| compound | symmetry | system | method | electronic density of states near the Fermi level (within about 0.4 eV) [states/eV per atom] |
|---|---|---|---|---|
| HfPtSi | P21/m | neutral Pt interstitial, 36-atom cell | DFT (PBEsol) | 0.344 |
| Zr3Pd4Ge2Si2 | C2/m | - | r2SCAN+SOC | 0.335 |
| Ir2ZnGa | Fm-3m | neutral Ir-on-Zn antisite defect (Ir_Zn), 32 atoms per supercell | MS-B86bl | 0.351 |
| Re3P4 | P-1 | neutral P vacancy (V_P) (next to 5 Re), 35 atoms per supercell | HISS | 0.281 |
| Nb8MoRh7 | Fmmm | close pair | DFT (PBEsol) | 0.907 |
| Y3Au2Al | P4/mmm | - | HSE06 hybrid DFT | 0.437 |
| Zr3Ge | P1 | neutral Zr self-interstitial (Zr_i), 32 atoms per supercell | HSE06 hybrid DFT | 0.652 |
| Ca2Rh4AlSi3 | C222 | As substituting for Si (4-fold site), 1 in 9 | HSE06 hybrid DFT | 0.319 |
| Ca5Bi3O12 | P-62m | - | OFR2 | 0.149 |
| Ta3Nb5As3P5 | Cm | neutral P-on-As antisite defect (P_As) (site 2 of 3), 32 atoms per supercell | HISS | 0.127 |
| LaZnNiGe2 | I-4m2 | - | BEEF-vdW | 0.340 |
| Ti3N | R-3c | - | r2SCAN meta-GGA | 0.724 |
| NiAgCu2Al6 | Cm | neutral Ag-on-Al antisite defect (Ag_Al) (site 3 of 6), 30 atoms per supercell | HSE03 | 0.195 |
| Ba5Pd2Bi | Fmmm | neutral Pd self-interstitial (Pd_i), 32 atoms per supercell | BLYP | 0.727 |
| A15 trimolybdenum silicide | Pm-3n | Rh dopant on a Si site (Rh_Si), substitution level 1/8 | BEEF-vdW | 0.544 |
| CaScAu4Al2 | R-3m | neutral Sc-on-Ca antisite defect (Sc_Ca), 32 atoms per supercell | MN15-L | 0.391 |
| A15 Nb3Si | Pm-3n | Bi dopant on a Si site (Bi_Si), x_Bi = 25% | WC | 1.024 |
| NbSnPtS6 | P3m1 | Ta dopant on a Pt site (Ta_Pt), substitution level 1/4 | r2SCAN+rVV10 | 0.335 |
| Au3Sb2 | Ibam | P dopant on a Sb site (P_Sb), x_P = 12.5% | HSE06 hybrid DFT | 0.341 |
| TaPtS2Se2 | - | nanosheet | HSE06 hybrid DFT | 0.390 |
| Zr10Si7 | P-31m | As dopant on a Si site (As_Si) (6-fold site), substitution level 1/21 | DFT-LDA | 0.594 |
| Hf3V2Ge3 | P63/mcm | Mo substituting for Hf, 1 in 12 | DFT (PBEsol) | 0.645 |
| HfRh6Ge3P | P-6m2 | neutral H interstitial (H_i), 33 atoms per supercell | DFT (PBEsol) | 0.452 |
| Hf6BGe2 | P31m | Sc dopant on a Hf site (Sc_Hf) (14-fold site), substitution level 1/18 | DFT (PBEsol) | 0.770 |